Calculated properties

Task: estimate the HSE06//r2SCAN+rVV10 result for the reaction H2O(g) → O(surface) + H2(g) on O/GaAs(110) with 13.3 O atoms nm⁻² adsorbed on the originally clean surface (1.35 nm^2 surface supercell) (remark: r2SCAN+rVV10 missed its lab check on metals; a rebuilt layer, which a real surface needn't reach).
Answer: mean energy of reaction for building up this coverage from zero 0.26 eV

Q: What does rev-vdW-DF2//r2SCAN+rVV10 give for the reaction N(g) → N(surface) on CoSi₂(111) with Si–Co–Si trilayer termination and 0.9 N atoms nm⁻² adsorbed on the initially clean surface (1.10 nm^2 surface supercell) (remark: not checked against measurements; a rebuilt layer, which a real surface needn't reach; r2SCAN+rVV10's magnetism here may be an artefact)?
A: The mean energy of reaction for building up this coverage from zero is -5.19 eV.

Task: estimate the HSE06//r2SCAN+rVV10 result for the reaction NH2(surface) + 1/2 F2(g) → F(surface) + 1/2 N2(g) + H2(g) on reconstructed α-cristobalite SiO₂(101) with NH₂, after replacing 3.7 NH₂ per nm² by F (1.63 nm^2 surface supercell) (remark: not checked against measurements; the surface is metastable, as it has a lower form).
Answer: mean energy of reaction for building up this coverage from zero -2.63 eV

Task: estimate the r2SCAN+rVV10 result for the reaction Br(g) → Br(surface) on Br/ZrN(100) with 9.5 Br atoms nm⁻² adsorbed on the originally clean surface (0.84 nm^2 surface supercell) (remark: not checked against measurements).
Answer: mean energy of reaction for building up this coverage from zero -3.62 eV

Q: What does HSE06//r2SCAN+rVV10 give for the reaction HCl(g) → Cl(surface) + 1/2 H2(g) on Cl/AlN(101̄0) with 13.0 Cl atoms nm⁻² adsorbed on the originally clean surface (0.93 nm^2 surface supercell) (remark: not checked against measurements; a rebuilt layer, which a real surface needn't reach)?
A: The mean energy of reaction for building up this coverage from zero is -0.19 eV.

Q: What does rev-vdW-DF2//r2SCAN+rVV10 give for the reaction H2O(g) → O(surface) + H2(g) on 8.8 O per nm² adsorbed on fully H-capped Ge(110) (one H on every topmost Ge) (1.36 nm^2 surface supercell) (remark: r2SCAN+rVV10 missed its lab check on metals)?
A: The mean energy of reaction for building up this coverage from zero is -0.29 eV.

Task: estimate the rev-vdW-DF2//r2SCAN+rVV10 result for the reaction I(g) → I(surface) on I/Al(100) with 0.8 I atoms nm⁻² adsorbed on the originally clean surface (1.27 nm^2 surface supercell) (remark: r2SCAN+rVV10 missed its lab check).
Answer: mean energy of reaction for building up this coverage from zero -2.46 eV

Task: estimate the r2SCAN+rVV10 result for the reaction O(surface) + F2(g) → 2 F(surface) + 1/2 O2(g) on restructured clean m-ZrO₂(001) after substituting 2 F for each of 5.6 O atoms per nm² (1.07 nm^2 surface supercell) (remark: not checked against measurements).
Answer: mean energy of reaction for building up this coverage from zero -5.58 eV

Q: What does r2SCAN+rVV10 give for the reaction 1/2 H2(g) → H(surface) on H/Nb(110) with 6.5 H atoms nm⁻² adsorbed on the originally clean surface (0.92 nm^2 surface supercell) (remark: this method missed its lab check)?
A: The mean energy of reaction for building up this coverage from zero is -1.10 eV and the mean differential reaction energy over the coverage step from 4.3 per nm² to this coverage is -1.11 eV.

Q: What does rev-vdW-DF2//r2SCAN+rVV10 give for the reaction O(g) → O(surface) on initially adsorbate-free p(2×2) buckled-dimer Si₀.₅Ge₀.₅(100), bearing 6.5 adsorbed O atoms per nm² (1.23 nm^2 surface supercell) (remark: r2SCAN+rVV10 missed its lab check on metals; a rebuilt layer, which a real surface needn't reach; one random arrangement of the alloy)?
A: The mean energy of reaction for building up this coverage from zero is -7.09 eV.

Q: What does RPBE//r2SCAN+rVV10 give for the reaction NH2(surface) + HF(g) → F(surface) + NH3(g) on β-Si3N4(10-10) with 4.5 NH2 and 4.5 NH per nm², after replacing 4.5 NH2 per nm² by F (1.32 nm² cell) (remark: not checked against measurements)?
A: The mean energy of reaction for building up this coverage from zero is -1.09 eV and the mean differential reaction energy over the coverage step from 3.0 per nm² to this coverage is -0.98 eV.

Task: estimate the rev-vdW-DF2//r2SCAN+rVV10 result for the reaction 1/2 Cl2(g) → Cl(surface) on initially bare Si(111), with adatoms and rest atoms (2×2), after adsorbing 10.4 Cl per nm² (1.53 nm² cell) (remark: r2SCAN+rVV10 missed its lab check on metals; a rebuilt layer, which a real surface needn't reach).
Answer: mean energy of reaction for building up this coverage from zero -2.31 eV and mean differential reaction energy over the coverage step from 7.8 per nm² to this coverage -1.74 eV

Q: What does HSE06//r2SCAN+rVV10 give for the reaction HBr(g) → HBr(surface, split or whole) on initially bare bixbyite Y2O3(111), after adsorbing 3.1 HBr per nm² (1.94 nm² cell) (remark: not checked against measurements; a rebuilt layer, which a real surface needn't reach)?
A: The mean energy of reaction for building up this coverage from zero is -2.63 eV and the mean differential reaction energy over the coverage step from 1.5 per nm² to this coverage is -2.03 eV.

Q: What does r2SCAN+rVV10 give for the reaction HCl(g) → HCl(surface, split or whole) on initially bare monoclinic WO3(001), after adsorbing 5.5 HCl per nm² (1.08 nm² cell) (remark: not checked against measurements)?
A: The mean energy of reaction for building up this coverage from zero is -0.85 eV and the mean differential reaction energy over the coverage step from 3.7 per nm² to this coverage is -0.69 eV.

Task: estimate the r2SCAN+rVV10 result for the reaction HCl(g) → HCl(surface, split or whole) on reconstructed hydroxylated tetragonal SrTiO₃(001) with SrO termination, μ2-OH bridging two Sr plus lattice OH, after adsorption of 5.0 HCl/nm² (1.21 nm^2 surface supercell) (remark: not checked against measurements; a rebuilt layer, which a real surface needn't reach).
Answer: mean energy of reaction for building up this coverage from zero -1.78 eV and mean differential reaction energy over the coverage step from 3.3 per nm² to this coverage -1.41 eV

Task: estimate the r2SCAN+rVV10 result for the reaction O(surface) + 1/2 S2(g) → S(surface) + 1/2 O2(g) on initially bare rutile GeO2(110), after replacing 2.8 O per nm² by S (1.07 nm² cell) (remark: not checked against measurements; sensitive to the slab's thickness).
Answer: mean energy of reaction for building up this coverage from zero 1.80 eV

Q: What does rev-vdW-DF2//r2SCAN+rVV10 give for the reaction 1/2 H2(g) → H(surface) on H/Co(0001) with 6.3 H atoms nm⁻² adsorbed on the originally clean surface (0.63 nm^2 surface supercell) (remark: r2SCAN+rVV10 missed its lab check)?
A: The mean energy of reaction for building up this coverage from zero is -0.54 eV and the mean differential reaction energy over the coverage step from 4.8 per nm² to this coverage is -0.59 eV.

Task: estimate the HSE06//r2SCAN+rVV10 result for the reaction H(surface) + 1/2 F2(g) → F(surface) + 1/2 H2(g) on diamond(100)-(2×1), with one H on each dimer atom, after replacing 11.9 H per nm² by F (1.01 nm² cell) (remark: r2SCAN+rVV10 missed its lab check on metals).
Answer: mean energy of reaction for building up this coverage from zero -1.80 eV

Task: estimate the rev-vdW-DF2//r2SCAN+rVV10 result for the reaction 1/2 O2(g) → O(surface) on O/RuAl(110) with 16.0 O atoms nm⁻² adsorbed on the originally clean surface (1.00 nm^2 surface supercell) (remark: r2SCAN+rVV10 missed its lab check; a rebuilt layer, which a real surface needn't reach; r2SCAN+rVV10's magnetism here may be an artefact).
Answer: mean differential reaction energy over the coverage step from 12.0 per nm² to this coverage -4.37 eV

Task: estimate the r2SCAN+rVV10 result for the reaction NH3(g) → N(surface) + 3/2 H2(g) on N/Ir(100) with 13.6 N atoms nm⁻² adsorbed on the originally clean surface (1.18 nm^2 surface supercell) (remark: this method missed its lab check; a rebuilt layer, which a real surface needn't reach).
Answer: mean energy of reaction for building up this coverage from zero 1.28 eV

Task: estimate the r2SCAN+rVV10 result for the reaction S(g) → S(surface) on initially bare Ru(10-10), after adsorbing 17.4 S per nm² (0.92 nm² cell) (remark: this method missed its lab check; a rebuilt layer, which a real surface needn't reach; r2SCAN+rVV10's magnetism here may be an artefact).
Answer: mean energy of reaction for building up this coverage from zero -4.49 eV

Q: What does rev-vdW-DF2//r2SCAN+rVV10 give for the reaction 1/2 I2(g) → I(surface) on I/TiN(100) with 11.2 I atoms nm⁻² adsorbed on the originally clean surface (0.71 nm^2 surface supercell) (remark: not checked against measurements; a rebuilt layer, which a real surface needn't reach)?
A: The mean energy of reaction for building up this coverage from zero is -0.84 eV and the mean differential reaction energy over the coverage step from 8.4 per nm² to this coverage is 0.23 eV.

Q: What does r2SCAN+rVV10 give for the reaction OH(surface) + 1/2 F2(g) → F(surface) + 1/2 O2(g) + 1/2 H2(g) on GaN(101̄0) with 4.1 × 10¹⁴ OH cm⁻² replaced by F, starting from one OH per top Ga and one H per top N (0.99 nm^2 surface supercell) (remark: not checked against measurements)?
A: The mean energy of reaction for building up this coverage from zero is -0.59 eV.

Task: estimate the r2SCAN+rVV10 result for the reaction I(g) → I(surface) on I/InP(110) with 2.7 I atoms nm⁻² adsorbed on the originally clean surface (1.47 nm^2 surface supercell) (remark: this method missed its lab check on metals; a rebuilt layer, which a real surface needn't reach).
Answer: mean energy of reaction for building up this coverage from zero -2.49 eV

Task: estimate the RPBE//r2SCAN+rVV10 result for the reaction 1/2 Cl2(g) → Cl(surface) on initially bare Rh(100), after adsorbing 7.0 Cl per nm² (1.15 nm² cell) (remark: r2SCAN+rVV10 missed its lab check; r2SCAN+rVV10's magnetism here may be an artefact).
Answer: mean energy of reaction for building up this coverage from zero -1.55 eV and mean differential reaction energy over the coverage step from 3.5 per nm² to this coverage -1.29 eV

Task: estimate the RPBE//r2SCAN+rVV10 result for the reaction O(surface) + 1/2 S2(g) → S(surface) + 1/2 O2(g) on initially bare rutile SnO2(110), after replacing 2.3 O per nm² by S (1.29 nm² cell) (remark: not checked against measurements; sensitive to the slab's thickness).
Answer: mean energy of reaction for building up this coverage from zero 1.13 eV

Q: What does rev-vdW-DF2//r2SCAN+rVV10 give for the reaction Cl(g) → Cl(surface) on Cl/Au(100) with 5.9 Cl atoms nm⁻² adsorbed on the originally clean surface (1.34 nm^2 surface supercell) (remark: r2SCAN+rVV10 missed its lab check)?
A: The mean energy of reaction for building up this coverage from zero is -2.65 eV.

Q: What does RPBE//r2SCAN+rVV10 give for the reaction 1/2 Br2(g) → Br(surface) on rearranged form of bare C54-TiSi2(001), after adsorbing 3.8 Br per nm² (1.57 nm² cell) (remark: not checked against measurements; a rebuilt layer, which a real surface needn't reach)?
A: The mean energy of reaction for building up this coverage from zero is -1.92 eV and the mean differential reaction energy over the coverage step from 0.6 per nm² to this coverage is -1.97 eV.

Task: estimate the r2SCAN+rVV10 result for the reaction HCl(g) → HCl(surface, split or whole) on 4H-SiC(0001) surface with every top Si atom bearing one H, once 6.1 HCl/nm² have been adsorbed (0.98 nm^2 surface supercell) (remark: this method missed its lab check on metals; a rebuilt layer, which a real surface needn't reach; on the hexagonally stacked one of this polytype's two terraces).
Answer: mean energy of reaction for building up this coverage from zero -0.66 eV and mean differential reaction energy over the coverage step from 4.1 per nm² to this coverage -0.60 eV

Task: estimate the r2SCAN+rVV10 result for the reaction H2S(g) → S(surface) + H2(g) on initially bare Cu(100), after adsorbing 11.8 S per nm² (1.01 nm² cell) (remark: this method missed its lab check; a rebuilt layer, which a real surface needn't reach).
Answer: mean energy of reaction for building up this coverage from zero -1.02 eV

Q: What does r2SCAN+rVV10 give for the reaction O(surface) + 1/2 S2(g) → S(surface) + 1/2 O2(g) on initially bare rutile TiO2(110), after replacing 7.8 O per nm² by S (1.15 nm^2 surface supercell) (remark: not checked against measurements; sensitive to the slab's thickness)?
A: The mean energy of reaction for building up this coverage from zero is 2.33 eV.

Task: estimate the RPBE//r2SCAN+rVV10 result for the reaction O(surface) + H2S(g) → S(surface) + H2O(g) on initially clean a-InGaZnO₄ with substitutional S_O at an areal density of 12.0 nm⁻² (1.16 nm^2 surface supercell) (remark: not checked against measurements; a rebuilt layer, which a real surface needn't reach; one patch of a glass that a learned potential made; the slab may be too thin).
Answer: mean differential reaction energy over the coverage step from 7.7 per nm² to this coverage -0.36 eV